DFT results

According to LAK on r²SCAN geometries, a Ga atom (neighbours O at 1.85, 1.87 and 1.88 Å; H at 1.65 Å; nearest metal Zn at 2.97 Å; 1.65 Å from the defect) at an O vacancy holding two H (charge +2; as one H on metal and a hydroxyl; the missing O was bonded to 1 Ga and 3 Zn; nearest metals Ga at 1.7 Å, Zn at 2.1 Å, Zn at 2.3 Å, Zn at 2.9 Å and Ga at 3.4 Å) in amorphous Ga-Zn oxide (Ga:Zn = 1:2) (remark: such values missed their lab check; a learned potential made the glass) has a C_Q (e²qQ/h) of ⁷¹Ga of -11.7 MHz and a quadrupole asymmetry parameter η of 0.62. At the LAK on r²SCAN geometries level, an O atom (bonded to 2 Ga; 2.30 Å from the defect) at an O vacancy holding one H (charge +1; as H on metal; the missing O was bonded to 3 Ga; nearest metals Ga at 1.8 Å, Ga at 2.1 Å, Ga at 2.9 Å, Ga at 3.1 Å and Ga at 3.7 Å) in amorphous GaZnO_x (Ga/Zn = 5/1) (remark: such values missed their lab check; a learned potential made the glass; includes a lasting rearrangement of the glass) shows a ¹⁷O quadrupolar coupling constant C_Q of -6.03 MHz. According to r²SCAN on HSE06 geometries, tungsten incorporated on the gallium sublattice in monoclinic InGaZnO₄ (space group P2/m, #10) (Ga and Zn ordered in rows, charge +1, spin 1, about Cs symmetry, nucleus: Ga with 4 O at 1.88 to 1.90 Å, 3.19 Å from the atom with the most spin) (remark: the isotropic part lacks core polarization; in a test radical the isotropic part was over 25% off the all-electron value) has a Fermi contact term for ⁶⁹Ga of 172 MHz and a dipolar hyperfine coupling T(⁶⁹Ga) (A∥ = A_iso + 2T) of 2.10 MHz. At the r²SCAN+rVV10 level, a short-circuited Mo(110)/HfO₂(001)/Mo(110) capacitor with a polar Pca2_1 film (10 cation planes thick, bcc Mo strained to fit the film, abrupt single-domain model, polarization counted from cubic fluorite) (remark: not checked against measurements) shows a polarization along the film normal for the mid-film structure at zero electric field, with respect to cubic fluorite of 57.3 μC/cm2, a D-field in the middle of the film of 58.1 μC/cm2, a relative change in out-of-plane lattice spacing from bulk to film center at the same in-plane lattice of -0.1 % and a mean out-of-plane polar cation–anion displacement δ_z in the bulk crystal of 0.29 Å. At the HSE06 ΔSCF on r²SCAN+rVV10 geometries level, a C atom (bonded to 3 H and N; one of 8 alike) of intact adsorbed Hf(NMe2)4 on HfO₂(001) (monoclinic, aminated, 3.8 bridging NH₂ + 3.8 bridging OH per nm²) (coverage 0.95 per nm²) (remark: its lab check passed, but had no case like this; the surface is metastable, as it has a lower form; at best metastable, as a reacted form is lower) shows a C 1s BE (vs. E_vac of the adsorbate-free surface, one-point calibration to experiment) of 289.48 eV. At the r²SCAN on r²SCAN+rVV10 geometries level, a C atom (bonded to H and 2 C; one of 2 alike) of intact adsorbed MgCp2 on pristine GaAs(110) (coverage 0.74 per nm²) (remark: partly dissociated, with a bond stretched by over 18%) shows a net Bader charge of the carbon atom in the ground state of -0.13 e, a Bader charge on core-ionised C, counting the hole's positive charge of -1.22 e, a screening electrons gained by the adsorbate with the core hole (Bader count, which overstates charge transfer) of 0.25 and a range (max − min) of C 1s shifts over like atoms in the initial-state approximation of 0.18 eV. At the ωB97X-D3(BJ) level, the gas-phase reaction Al(CH₃CH(CH₃)O)(CH₃)₂ + CH₃SH → Al(CH₃CH(CH₃)O)(CH₃S)(CH₃) + CH₄ shows a singlet TS entropy relative to isolated reactants (T = 298 K, p = 1 bar) of -187.1 J/(mol K) and a vibrational zero-point component of Δ‡H on the singlet PES referenced to the separated reactants of 0.0 kJ/mol. According to HSE06, C on O's site with added H near the interface of amorphous Al2O3 on amorphous InGaZnO4 (6.3 Å into the amorphous InGaZnO4 from interface 2) (remark: one site in one model; the defect moves or rebonds away from this site; an unsure charge correction; its depth differs with its charge; the passivant doesn't stay bonded at the defect; includes a wider rearrangement of the stack; not checked against measurements) has an E_B, positive when bound, relative to interstitial H 4.7 Å deep in amorphous InGaZnO₄, E_F = E_VBM of amorphous InGaZnO₄ of -0.94 eV, a binding energy versus interstitial H 4.7 Å into amorphous InGaZnO₄, positive if bound, E_F at the center of the a-InGaZnO₄ band gap of -0.94 eV and an E_b (positive if bound) vs. interstitial H 4.7 Å into amorphous InGaZnO₄, E_F at the conduction band minimum of amorphous InGaZnO₄ of -0.94 eV. At the rev-vdW-DF2 level, Al(C₂H₅)₂I* on Al-terminated Al₃Ti(110) (remark: this method missed its lab check on binding energies; some starts fell apart, so it may be short-lived) shows a harmonic-oscillator adsorption free energy at 10 Pa, 200 °C of -0.02 eV and a harmonic-oscillator adsorption free energy at 10 Pa, 300 °C of 0.26 eV. According to r²SCAN+rVV10, a W atom (in F3W; bonded to 3 F, and to 2 W of the surface) of the adsorbed product of the step WF4* → WF3* + F* (earlier: WF6 dissociates at its bond to F, then the fragment gives F to the face) on adsorbate-free W(110) (coverage 0.88 per nm²) (remark: the product may have lower forms) has a min. W-F bond distance of 1.90 Å, a maximum W–F bond length of 2.01 Å, a tungsten–tungsten bond length to the surface of 2.57 Å and a height along the surface normal, measured from the adsorbate-free slab's topmost heavy atom of 2.0 Å. At the HSE06 on r²SCAN geometries level, an O atom (bonded to 1 In and 2 Ga; 2.81 Å from the defect) at interstitial H (charge +1; as a hydroxyl; nearest metals Ga at 2.5 Å, In at 2.9 Å, In at 2.9 Å, Ga at 3.0 Å and Ga at 3.2 Å) in amorphous InGaO_x (In/Ga = 1/2) (remark: such values missed their lab check; a learned potential made the glass; the structure isn't a minimum in HSE06) shows a ¹⁷O quadrupolar coupling constant C_Q of 5.67 MHz. At the PBEsol level, the band of the Si-O stretch of OH bonded to Hf and Si (mixed with the bend of OH bonded to Si; motion of the slab's own bonds; one mode per cell) at the reacting site after the step O-HfCl3* + Me2NNH2 → O-HfCl2(NHNMe2)* + HCl (earlier: HfCl4 binds at O-H and loses Cl as HCl) on hydroxylated (101) face of α-cristobalite SiO₂ with 4.9 OH nm⁻² present as single silanols (1.6 nm² cell) (remark: not checked against measurements; the product may have lower forms) shows an integrated IR absorption intensity per cell, polarised along the surface normal of 6.1 km/mol. According to r2SCAN, Au at the Cu/TaN coincidence phase boundary, (111) plane of Cu against the N-terminated (0001) plane of WC-type TaN (one solute atom per 0.66 nm², matched at 4:3 surface cells, rotated by 30°, TaN strained by -0.6% and -0.6%) (remark: not checked against measurements; an idealized interface, with no sites tried inside the TaN; the fracture surfaces are metastable; the host has moments that may be an artifact) has an E_seg^FS, solute from a bulk substitutional site in Cu to the Cu fracture surface (negative = binding) of -0.63 eV. According to LAK on r²SCAN geometries, a Zn atom (neighbours O at 1.94, 1.95 and 1.97 Å; H at 1.69 Å; nearest metal Zn at 2.88 Å; 1.69 Å from the defect) at an O vacancy holding one H (charge +1; as H on metal; the missing O was bonded to 2 In and 2 Zn; nearest metals Zn at 2.0 Å, In at 2.1 Å, Zn at 2.1 Å, In at 2.5 Å and Zn at 2.9 Å) in amorphous InZnO_x (In/Zn = 1/2) (remark: such values missed their lab check; a learned potential made the glass) has a ⁶⁷Zn quadrupole coupling C_Q (eQV_zz/h) of -13.5 MHz and a quadrupole asymmetry parameter η of 0.15. At the rev-vdW-DF2 level, the SiH₂Cl₂* → SiH₂Cl* + Cl* step on Co/Si-terminated CoSi(100) carrying 1.3 preadsorbed N,N'-diisopropylacetamidinate (iPr-amd) ligands per nm² (1.56 nm² cell, iPr-amd: N,N'-diisopropylacetamidinate) (remark: this method missed its lab check on clean surfaces' barriers; it may split as it lands; the barrier may be too high, as the path starts above the reactants' lowest state) shows an activation barrier relative to the adsorbed reactant of 0.59 eV. At the LAK on r²SCAN geometries level, an O atom (bonded to 3 In; 3.21 Å from the defect) at an O vacancy holding one H (charge -1; as H on metal; the missing O was bonded to 2 In and 1 Ga; nearest metals In at 1.9 Å, In at 2.0 Å, Ga at 2.8 Å, In at 3.4 Å and In at 3.4 Å) in amorphous InGaO_x (In/Ga = 2/1) (remark: such values missed their lab check; a learned potential made the glass; it may ionize in a larger cell; metals trap two of the electrons, and in HSE06 such forms are almost never as stable as charge +1; includes a lasting rearrangement of the glass) shows a ¹⁷O quadrupolar coupling constant C_Q of 2.83 MHz. At the rev-vdW-DF2 level, CH₂NH₂* on Al-terminated Ni₂Al₃(101̄1) shows a d_min(C–Al), adsorbate C to surface Al of 2.06 Å, a d_min(N–Al), adsorbate N to surface Al of 2.05 Å, an internal C-H bond length of the adsorbate of 1.10 Å, an internal C-N bond length of the adsorbate of 1.52 Å and an internal N-H bond length of the adsorbate of 1.03 Å. At the RPBE on rescaled rev-vdW-DF2 geometries level, silicon in-diffusion at Cu(100) (1.7 Si atoms/nm², from its most stable site on the surface to that 2.15 to 4.3 Å deep) (remark: not checked against measurements; a whole plane shifted sideways, so it may depend on the slab's size; the saddle leads to a state with a displaced host atom) shows an E_a (overall, without ZPE) of 2.15 eV. According to r²SCAN+rVV10, the reaction W-O + H2 → W-H + H-O of one molecule with one W-O bond in WO₃ with an amorphous structure (at one 1.83 Å bond picked as typical, with the attacked W bonded to 6 O, and the leaving O to 2 W at an angle of 112° to the bond, in the product) (remark: a learned potential made the glass; its cells are open ones, with large voids; reducing the cations instead may be far more favourable; the attacked bond doesn't fully break) has a distance between the attacked W and the leaving O of 2.03 Å, a W(attacked)–H(attacking, from the molecule) distance of 1.70 Å, a distance between the molecule's attacking and transferred hydrogen atoms of 2.29 Å and a distance between the leaving O and the transferred H of 0.98 Å. At the r²SCAN+rVV10 level, ZrCl₄ on an otherwise clean Re(0001) surface (coverage 0.95 per nm², intact) (remark: this method missed its lab check) shows an adsorption energy, defined as E(adsorbate/surface) − E(surface) − E(free adsorbate) of -2.87 eV. At the HISS + transition-state theory with r²SCAN prefactors level, H at an interstitial site in a-SnO₂ (mean over sites) (remark: a learned potential made the glass; not checked against measurements; only 4 of 18 sites gave a value; in r2SCAN it would probably ionise first at some sites; a larger cell would probably lower r2SCAN's barrier at some sites) shows a log₁₀ Γ (Γ in s⁻¹), minimum-barrier hop from metal-bonded H to hydroxyl, charge -1, T = 100 °C of 2.7, a log₁₀ Γ (Γ in s⁻¹), minimum-barrier hop from metal-bonded H to hydroxyl, charge -1, T = 250 °C of 5.8 and a log₁₀ Γ (Γ in s⁻¹), minimum-barrier hop from metal-bonded H to hydroxyl, charge -1, T = 400 °C of 7.5. According to r²SCAN-D4/SMD//B3LYP-D4, the Si-Si bond oxidation of SiF₃-SiF₃ (silicon cluster model) by H₂O₂ in aqueous solution (3 further explicit waters, etchant at 1 mol/L, multistep oxidation) (remark: this method missed its lab check; the change with temperature is unreliable) has a log10 of the reaction rate per bond in 1/s from the Eyring equation at 80 °C with 1 M etchant of 9.7. According to DD-PBE0 on HSE06 geometries, a complex of substitutional boron and substitutional boron in cubic C (space group Fd3̄m, #227) (charge -1, spin 1/2, about D3d symmetry, nucleus: C with 4 C at 1.54 Å, 4.95 Å from the atom with the most spin, mean of 6 alike) has a carbon-13 contact hyperfine coupling of 1.72 MHz, a dipolar part of the ¹³C hyperfine interaction, (A∥ − A_iso)/2 of 0.55 MHz and an atomic spin population (Voronoi partitioning) of 0.003 electrons. According to PBEsol on r²SCAN geometries, one impact of a neutral 25 eV Ne atom on p(2×2)-reconstructed Si(100) (initially bare, buckled dimers) after an uptake of 13.5 F atoms nm⁻² (incident along the normal, aimed at a point 0.1 Å from the highest Si atom, on a line that passes 1.30 Å from F 0.8 Å above the top and 1.50 Å from F 0.6 Å above the top, slab at 0 K, at the moment of the greatest force on the projectile) (remark: not checked against measurements; one trajectory, not a mean) has a P.E. w.r.t. the resting slab and a non-interacting projectile of 15.11 eV.